{"formula": "gallium nitride GaN", "case": "Vac_Ga-Vac_N associate, charge +3, spin 3/2, about Cs symmetry, nucleus: Ga with 4 N at 1.93 to 1.94 Å, 1.94 Å from the atom with the most spin, mean of 2 alike, the higher in isotropic coupling's size of 2 such", "xc": "DFT-HSE06", "remark": "a state with opposed spins is lower; the ground state is unsure", "e²qQ/h for ⁶⁹Ga [MHz]": 11.7, "quadrupolar asymmetry parameter η_Q": 0.33, "∫(ρ↑ − ρ↓) dV over the atom's Voronoi cell [electrons]": -0.005, "s-projected spin magnetization within the atom's PAW sphere [electrons]": -0.006, "l = 1 component of the spin population in the atom's PAW sphere [electrons]": -0.011, "d contribution to the site's PAW-sphere spin magnetisation [electrons]": 0.009}
{"formula": "indium gallium zinc oxide InGaZnO4", "sg": "No. 10", "case": "Sb_Ga defect, Ga and Zn ordered in rows, charge +1, spin 1/2, about Cs symmetry, nucleus: Ga with 5 O at 1.85 to 2.24 Å, 3.43 Å from the atom with the most spin, mean of 2 alike", "xc": "r2SCAN on HSE06 geometries", "remark": "this charge is never the stable one; the sign means little, as η is near 1", "e²qQ/h for ⁶⁹Ga [MHz]": -14.3}
{"formula": "monoclinic Ga2O3", "case": "Ti_Ga-Vac_Ga associate, charge 0, spin 1, on the Ga site with 4 O at a mean 1.84 Å and the Ga site with 4 O at a mean 1.84 Å, about C2h symmetry, nucleus: Ga with 4 O at 1.83 to 1.86 Å, 4.28 Å from the atom with the most spin, mean of 2 alike", "xc": "DFT-HSE06", "e²qQ/h for ⁶⁹Ga [MHz]": 15.4, "quadrupolar asymmetry parameter η_Q": 0.77, "∫(ρ↑ − ρ↓) dV over the atom's Voronoi cell [electrons]": 0.000}